crystal; system; method; remark; result
SiHF2/Rh(100) adsorption system; -; optB88-vdW//rev-vdW-DF2; the same calculation in rev-vdW-DF2 missed its lab check; formation energy (against HF(g), SiH4(g) and H2(g)) -3.73 eV
an O vacancy near the interface of amorphous HfO2 on amorphous In2O3; 5.0 Å into the amorphous In2O3 from interface 1, at a site bonded to 4 In, Fermi level at the VBM of amorphous In2O3, against O2 molecules; r2SCAN meta-GGA; "one site in one model; not checked against measurements"; formation energy (charge 0) 3.10 eV
atomic Al adsorbed on Al/Rh-terminated RhAl(110) precovered with 4.9 AlCl per nm²; cell cross-section 1.01 nm^2; rev-vdW-DF2; this method missed its lab check on clean surfaces; "formation energy (against Al(s)) -0.22 eV; change in adsorption energy from the clean surface (positive if weaker) 0.38 eV"
Ni(CH2CHCH2)(CH2CHCH) adsorbed on the Al-terminated Ni2Al3(10-11) surface; -; optB88-vdW//rev-vdW-DF2; the same calculation in rev-vdW-DF2 missed its lab check; formation energy (against Ni(s), CH4(g) and H2(g)) 3.56 eV
CHCHCCHC/Ir(100) adsorption system; -; optB88-vdW//rev-vdW-DF2; the same calculation in rev-vdW-DF2 missed its lab check; formation energy (against CH4(g) and H2(g)) 4.24 eV
oxygen interstitial close to the amorphous HfO2/amorphous InGaZn4O7 interface; 1.6 Å into the amorphous HfO2 from interface 2, bonded to 1 O at charge +2, bonded to 1 Hf + 1 In + 2 Zn at charge -2, Fermi level at the VBM of amorphous InGaZn4O7, against O2 molecules; HSE06 hybrid DFT; "one site in one model; its depth differs with its charge; not checked against measurements"; "formation energy (charge +2) -1.93 eV; formation energy (charge +1) -0.98 eV"
O vacancy near the monoclinic-ZrO2(001)/amorphous-SiO2 interface; 2.6 Å into the monoclinic ZrO2 from interface 2, at a site bonded to 4 Zr, Fermi level at the VBM of monoclinic ZrO2, against O2 molecules; HSE06 hybrid DFT; "one site in one model; not checked against measurements"; "formation energy (charge +2) -1.63 eV; formation energy (charge +1) 2.16 eV; formation energy (charge 0) 6.12 eV"
interstitial H in amorphous SnO2; mean over sites, Fermi level at the conduction band minimum, against ½H2; HISS; "a learned potential made the glass; not checked against measurements"; "formation energy (charge +1) -1.20 eV; formation energy (charge -1, counting only the hydride at -1) 1.21 eV"
Al(C2H5) adsorbed on Al-terminated D023-ZrAl3(110); -; RPBE//rev-vdW-DF2; the same calculation in rev-vdW-DF2 missed its lab check; formation energy (against Al(s), CH4(g) and H2(g)) 1.27 eV
an O vacancy near the interface of amorphous SiO2 on monolayer MoS2; 3.5 Å into the amorphous SiO2 from interface 2, at a site bonded to 2 Si, Fermi level at the VBM of monolayer MoS2, against O2 molecules; HISS; "one site in one model; includes a wider rearrangement of the stack; not converged with the cell's size; not checked against measurements"; "formation energy (charge +2) 5.46 eV; formation energy (charge +1) 6.27 eV"
Ru(tmm)(CO)2 adsorbed on Al/Ru-terminated RuAl(110); tmm: trimethylenemethane; optB88-vdW//rev-vdW-DF2; the same calculation in rev-vdW-DF2 missed its lab check; formation energy (against Ru(s), CH4(g), H2O(g) and H2(g)) 5.36 eV
an O vacancy near the interface of amorphous HfO2 on amorphous Al2O3; 0.9 Å into the amorphous HfO2 from interface 1, at a site bonded to 1 Al + 2 Hf, Fermi level at the VBM of amorphous HfO2, against O2 molecules; HISS; "one site in one model; not checked against measurements"; formation energy (charge 0) 6.82 eV